{"formula": "hexagonal La₃Rh₂PtSn₃", "sg": "P6̄2m, No. 189", "xc": "r2SCAN meta-GGA", "dNN(Pt–Sn) [Å]": 2.83, "dNN(Rh–Sn) [Å]": 2.89, "dNN(La–Rh) [Å]": 3.10}
{"formula": "monoclinic Rb₃Cu₂CoF₉", "sg": "Cm, No. 8", "xc": "r2SCAN+U", "dNN(Cu–F) [Å]": 1.87, "dNN(Co–F) [Å]": 1.99, "dNN(Rb–F) [Å]": 2.81}
{"formula": "monoclinic RbAuPSe₂S", "sg": "C2/m, No. 12", "xc": "r2SCAN+rVV10", "dNN(P–S) [Å]": 1.98, "dNN(P–Se) [Å]": 2.24, "dNN(Au–Se) [Å]": 2.42, "dNN(Rb–S) [Å]": 3.38}
{"formula": "NaTl2In3Cl6", "sg": "C2/m", "xc": "r2SCAN+rVV10", "dNN(Na–Cl) [Å]": 2.70, "dNN(In–Cl) [Å]": 2.91, "dNN(Tl–Cl) [Å]": 2.99}